Computed values

Within mBEEF, Sc₂InSe (R3m) is found to have a calculated band gap of 0.00 eV.
Within HSE06, Ag2CdGeTe3S (P1) (P1 order with 50% unlike pairs) is found to have a calculated band gap of 0.60 eV.
Within r²SCAN, FeCo₄Zn₂Sn (P4/mmm) is found to have a calculated band gap of 0.00 eV.
Sr₄Zr₃O₁₀ (I4/mmm) was studied in r²SCAN, where its calculated band gap equals 3.79 eV.
Within HSE06, Cu₂FeAlO₄ (P312) is found to have a calculated band gap of 1.53 eV.
Within PBEsol+SOC, MoCu₃S₄ (P4̄3m) is found to have a calculated band gap of 0.00 eV.
Experiment gives Kr (solid) a band gap of 11.6 eV (between occupied and unoccupied single-particle bands). Within RS-DDH, Kr (krypton) (P6₃/mmc) is found to have a calculated band gap of 11.95 eV.
Within r²SCAN, La₃Ru₂Al₃ (C2/m) is found to have a calculated band gap of 0.00 eV.
Within r²SCAN+D3(BJ), Ti3S5Te (P31m) is found to have a calculated band gap of 0.00 eV.
KAuS₂ (Cmcm) was studied in r²SCAN, where its calculated band gap equals 1.08 eV.
C₆H₄Br₂O₂Se (Pc) (at 1 GPa) was studied in HSE06+D3(BJ), where its calculated band gap equals 3.98 eV.
Within LDA, Ti₂Pt₃S₃Se₇ (P3m1) is found to have a calculated band gap of 0.00 eV.
Within HSE06, Zr₃PtNiAgAl₃ (P6̄2c) is found to have a calculated band gap of 0.00 eV.
Within HISS, Hf₃ZnO (Cmcm) is found to have a calculated band gap of 0.00 eV.
TaNb₃As₂P₂ (Cm) (+2.25% biaxial strain in the (001) plane, other dimensions held) was studied in HSEsol, where its calculated band gap equals 0.00 eV.
MoPt2Se4Te2 (Cm) was studied in HSE06, where its calculated band gap equals 0.00 eV.
Within optB88-vdW, Hf₂TaSi₂Ge (Cmmm) is found to have a calculated band gap of 0.00 eV.
C16H8N2 (P-1) (at 1 GPa) was studied in r²SCANh, where its calculated band gap equals 2.03 eV.
Within DD-r²SCANH, LuAlH₆ (R3̄m) (at 6 GPa) is found to have a calculated band gap of 3.43 eV.
C₂₃H₁₂F₃NO₆Se₄ (P1̄) (on the lattice of C23H12F3NO6S4) was studied in DSH, where its calculated band gap equals 2.74 eV.
Within LDA, Ir₂AgCu₃Al₂ (R3m) (on the lattice of Ni2AgCu3Al2) is found to have a calculated band gap of 0.00 eV.
SrPbCr₂O₈ (I4̄m2) (on the lattice of SrCaCr2O8) was studied in HSE06, where its calculated band gap equals 3.49 eV.
ZrTaV4 (Cm) was studied in LDA, where its calculated band gap equals 0.00 eV.
Within DD-PBE0, SrPdF₆ (R3̄) is found to have a calculated band gap of 7.36 eV.
Experiment gives PbS (Fm-3m) a band gap of 0.41 eV (direct). Within r²SCAN, galena (lead sulfide) is found to have a calculated band gap of 0.70 eV.
ZrNb₂ReS₈ (P3m1) was studied in GFN1-xTB (tight binding) (remark: doubtful: it relaxed to a cell whose proportions differ from the given one's by over 8%), where its calculated band gap equals 0.00 eV.
Within HSE06, Sc₃Ag₃ReSe₈ (R3̄m) is found to have a calculated band gap of 1.14 eV.
TaV₄Mo (Cmmm) was studied in PBEsol, where its calculated band gap equals 0.00 eV.
Within r²SCAN, Ca₃SO₆ (R3̄) (on the lattice of Ca3SeO6) is found to have a calculated band gap of 3.98 eV.
Within HISS, Mg2RuCu (P4/mmm) (+3% biaxial strain in the (110) plane) is found to have a calculated band gap of 0.00 eV.
Within r²SCAN, Hg₂CdSn₂S₅ (R3m) is found to have a calculated band gap of 0.00 eV.
Within HSE06, La2Ni4Sb2CN (C2/m) (-0.75% uniaxial strain along [010]) is found to have a calculated band gap of 0.00 eV.